Li6AgPdGa4Al6 in P-62m / PET-MAD-S 1.6 (machine-learned potential) / G_VRH 42.89 GPa / E_VRH 104.9 GPa / second-order elastic constant C11 144.9 GPa / second-order elastic constant C12 33.55 GPa / second-order elastic constant C13 34.94 GPa / second-order elastic constant C33 85.81 GPa
ordered PdSe0.25S1.75 in R3 / MACE-MPA-0 (machine-learned potential) / G_VRH 16.42 GPa / E_VRH 45.49 GPa / max. Γ phonon freq. (computed cell) 418.4 cm⁻¹ / ν_VRH 0.385 / longitudinal acoustic velocity (polycrystalline average) 3.935 km/s / transverse sound velocity vt of the polycrystalline aggregate 1.703 km/s
MgZnFe2Pd12 in I4/mmm / SevenNet-l3i5 (machine-learned potential) / G_VRH 62.45 GPa / E_VRH 166.4 GPa / max. Γ phonon freq. (computed cell) 259.4 cm⁻¹ / formation energy referenced to the P4/mmm phases of MgFePd6 and ZnFePd6 2.933 meV per atom / ν_VRH 0.333 / longitudinal acoustic velocity (polycrystalline average) 4.931 km/s
Tl2HfCl4Br2 in C2/m / PET-OMat-S (machine-learned potential) / G_VRH 1.96 GPa / E_VRH 5.33 GPa / ν_VRH 0.359 / longitudinal acoustic velocity (polycrystalline average) 1.346 km/s / transverse sound velocity vt of the polycrystalline aggregate 0.632 km/s / ΘD (elastic) 65.76 K
CdHg2Zn2Te5 in R3m / SevenNet-0 (machine-learned potential) / G_VRH 10.54 GPa / E_VRH 28.80 GPa / second-order elastic constant C11 50.75 GPa / second-order elastic constant C12 28.22 GPa / second-order elastic constant C13 26.46 GPa / second-order elastic constant C33 59.18 GPa
Rh4Ni5 in I4/mmm / SevenNet-0 (machine-learned potential) / G_VRH 64.87 GPa / E_VRH 179.5 GPa / second-order elastic constant C11 390.4 GPa / second-order elastic constant C12 153.2 GPa / second-order elastic constant C13 232.5 GPa / second-order elastic constant C33 292.8 GPa
VW3C4 in Fmm2 / PET-OMat-S (machine-learned potential) / G_VRH 240.5 GPa / E_VRH 587.6 GPa / max. Γ phonon freq. (computed cell) 687.3 cm⁻¹ / formation energy referenced to the P-6m2 phases of VC and WC -16.57 meV per atom / ν_VRH 0.222 / longitudinal acoustic velocity (polycrystalline average) 7.143 km/s
BeZn3Te4 in P-43m / DFT (PBEsol) / G_VRH 27.36 GPa / E_VRH 70.04 GPa / second-order elastic constant C11 77.70 GPa / second-order elastic constant C12 40.71 GPa / second-order elastic constant C44 35.58 GPa / ν_VRH 0.280
Sc6RhAs2 in P-62m / SevenNet-0 (machine-learned potential) / G_VRH 15.95 GPa / E_VRH 44.93 GPa / second-order elastic constant C11 118.1 GPa / second-order elastic constant C12 77.34 GPa / second-order elastic constant C13 65.43 GPa / second-order elastic constant C33 93.79 GPa
Co10NiPtAl4 in Imm2 / SevenNet-l3i5 (machine-learned potential) / G_VRH 45.54 GPa / E_VRH 126.6 GPa / max. Γ phonon freq. (computed cell) 336.2 cm⁻¹ / formation energy referenced to the Amm2 phases of Co5NiAl2 and Co5PtAl2 3.496 meV per atom / ν_VRH 0.390 / longitudinal acoustic velocity (polycrystalline average) 5.475 km/s
HgTl4S2 in P-1 / PET-MAD-S 1.6+D3(BJ) (machine-learned potential) / G_VRH 5.56 GPa / E_VRH 14.62 GPa / ν_VRH 0.314 / longitudinal acoustic velocity (polycrystalline average) 1.606 km/s / transverse sound velocity vt of the polycrystalline aggregate 0.836 km/s / ΘD (elastic) 87.49 K
In3GaP2Sb2 in Amm2 / DFT (PBEsol) / G_VRH 26.76 GPa / E_VRH 68.99 GPa / max. Γ phonon freq. (computed cell) 300.8 cm⁻¹ / ν_VRH 0.289 / Vickers hardness predicted by an empirical model 4.041 GPa / longitudinal acoustic velocity (polycrystalline average) 4.136 km/s
Hf2Zr2Zn2In5 in Pm / PET-OMat-S (machine-learned potential) / G_VRH 47.23 GPa / E_VRH 120.1 GPa / formation energy referenced to the P2/m phases of Zr4Zn2In5 and Hf4Zn2In5 0.598 meV per atom / ν_VRH 0.272 / longitudinal acoustic velocity (polycrystalline average) 4.107 km/s / transverse sound velocity vt of the polycrystalline aggregate 2.300 km/s
CsRb3Sc4S8 in R3m / MACE-MPA-0 (machine-learned potential) / G_VRH 25.30 GPa / E_VRH 63.93 GPa / second-order elastic constant C11 79.56 GPa / second-order elastic constant C12 29.02 GPa / second-order elastic constant C13 21.22 GPa / second-order elastic constant C33 104.3 GPa
InAlGa4PAs5 in Cm / GFN1-xTB (tight binding) / G_VRH 28.01 GPa / E_VRH 73.04 GPa / max. Γ phonon freq. (computed cell) 385.0 cm⁻¹ / formation energy referenced to the Cm phases of InAl5PAs5 and InGa5PAs5 -16.60 meV per atom / ν_VRH 0.304 / Vickers hardness predicted by an empirical model 4.230 GPa
Ca6ZnAl in I4/mmm / PET-OMat-S (machine-learned potential) / G_VRH 15.17 GPa / E_VRH 36.93 GPa / second-order elastic constant C11 42.86 GPa / second-order elastic constant C12 9.74 GPa / second-order elastic constant C13 15.55 GPa / second-order elastic constant C33 29.55 GPa